Crystal & Symmetry & System & Theory & Remark & Result \\
\hline
WO$_7$N$_2$ & Imm2, orthorhombic & - & r2SCAN+rVV10 & - & crystallographic density D$_x$ 3.84 g/cm³; formation energy ΔE$_{cp}$ relative to the most competing phases 151 meV atom⁻¹; E$_{coh}$ 4.71 eV per atom \\
Ba2MnSi2O7Cl & P4bm & - & HSE06 & - & ΔH$_f$ -2.84 eV per atom \\
Zr$_3$MnN$_5$ & P2$_1$/c, monoclinic & - & r2SCAN+rVV10 & - & crystallographic density D$_x$ 5.73 g/cm³; formation energy ΔE$_{cp}$ relative to the most competing phases 34 meV atom⁻¹; E$_{coh}$ 6.62 eV per atom \\
CoSbO$_3$ & Pca2$_1$, orthorhombic & - & r2SCAN+U+rVV10 & - & magnetic moment 0.00 μB per atom \\
Mn$_5$Ge$_3$(11-22) slab & P6$_3$/mcm, hexagonal & - & r2SCAN & - & work function φ 4.27 eV \\
Ta$_3$CaO$_6$ & Immm, orthorhombic & - & r2SCANh & - & magnetic moment 0.00 μB per atom \\
Au$_6$Pd$_4$Ni & C2/m, monoclinic & double counting: fixed, bands: r2scan, kelvin: 600 & r2SCAN+DMFT at 600 K with a fixed double counting, paramagnetic & - & DMFT gap in the paramagnetic phase 0.0 eV; DMFT long-time local moment along one axis in the paramagnetic state, maximum over sites 0.70 μB; largest DMFT instantaneous on-site magnetic moment (z component) 1.02 μB \\
LaYCrO6 & P-1 & - & r2SCAN & - & ΔH$_f$ -3.02 eV per atom \\
Be$_3$Fe$_4$Si(112) slab & I4/mcm, tetragonal & - & PBEsol & - & work function φ 4.84 eV \\
SrRh2Ge4 & Pm & - & r2SCAN & - & crystallographic density D$_x$ 6.81 g/cm³; formation energy ΔE$_{cp}$ relative to the most competing phases 29 meV atom⁻¹; E$_{coh}$ 4.61 eV per atom; DOS at E$_F$ 0.21 per eV per atom \\
InSc$_3$O$_6$ & Ia-3, cubic & - & r2SCAN & - & computed minimum direct band gap 3.74 eV \\
Zr$_3$P$_4$S$_{14}$ & C2/m, monoclinic & - & r2SCAN+rVV10 & - & atomic volume 24.0 A^3/atom \\
RuCa$_3$O$_5$ & P-1, triclinic & - & r2SCAN & the magnetic order is undecided & highest magnetic moment on any atom 1.10 μB; volume magnetization μ$_{0M}$ 0.20 T; abs((N_↑ − N_↓)/(N_↑ + N_↓)) at E$_F$ 100 %; E(lowest non-FM order) − E(FM) 0.0 meV per magnetic atom \\
Al$_4$As$_2$Se$_3$ & P4$_2$/mcm, tetragonal & - & r2SCAN+rVV10 & - & crystallographic density D$_x$ 3.75 g/cm³; formation energy ΔE$_{cp}$ relative to the most competing phases 27 meV atom⁻¹; E$_{coh}$ 4.04 eV per atom \\
GaSr$_3$O$_2$ & Pnma, orthorhombic & - & r2SCAN & - & atomic volume 23.1 A^3/atom \\
SrRu$_2$SiBi$_2$ & P4mm, tetragonal & - & r2SCAN & - & magnetic moment 0.00 μB per atom \\
Bi$_2$Hg$_3$P$_4$ & P4/mmm, tetragonal & - & r2SCAN+rVV10 & - & magnetic moment 0.00 μB per atom \\
PNTe & Cmcm, orthorhombic & - & r2SCAN+rVV10 & - & crystallographic density D$_x$ 3.90 g/cm³; formation energy ΔE$_{cp}$ relative to the most competing phases 322 meV atom⁻¹; E$_{coh}$ 3.54 eV per atom \\
DyK$_3$F$_6$ & P-31m, trigonal & - & r2SCAN & - & crystallographic density D$_x$ 2.63 g/cm³; formation energy ΔE$_{cp}$ relative to the most competing phases 103 meV atom⁻¹ \\
YMg3N3 & P63/mmc & - & r2SCAN & - & ΔH$_f$ -1.17 eV per atom \\
Cd2BeO3 & P63mc & - & r2SCAN & - & magnetic moment 0.00 μB per atom \\
Cr$_2$O$_3$H$_3$Cl$_3$ & Fdd2, orthorhombic & - & r2SCAN+U & - & crystallographic density D$_x$ 2.82 g/cm³; formation energy ΔE$_{cp}$ relative to the most competing phases 50 meV atom⁻¹ \\
AgMoPO4F2 & I-4 & - & r2SCAN+rVV10 & - & atomic volume 14.3 A^3/atom \\
Au$_2$CuY & Pmmn, orthorhombic & - & r2SCAN+rVV10 & - & ΔH$_f$ -0.56 eV per atom \\
InScCs$_2$F$_6$ & Fm-3m, cubic & - & HSE06 & - & computed minimum direct band gap 5.30 eV \\
CoTaO4 & P2_1/c & - & r2SCAN+U+rVV10 & - & crystallographic density D$_x$ 7.74 g/cm³ \\
Li$_{12}$Mo$_6$O$_{25}$ & P1, triclinic & non-spin-polarized & r2SCAN+rVV10 & - & atomic volume 12.9 A^3/atom \\
BaPbCr2O5 & P4/nmm & - & r2SCAN+U & - & atomic volume 13.9 A^3/atom \\
VTiLa$_2$O$_6$(111) slab & C2/m, monoclinic & - & r2SCAN & - & E$_{surf}$ 1.25 J m-2 \\
CsCuFe2Se4 & Pma2 & - & r2SCAN & - & ΔH$_f$ -0.67 eV per atom \\
Ni$_5$LaSr$_9$O$_{20}$ & I4, tetragonal & - & r2SCAN & - & ΔH$_f$ -2.30 eV per atom \\
AlGa$_6$As$_7$ & I-4m2, tetragonal & - & r2SCAN & - & computed band gap 1.14 eV \\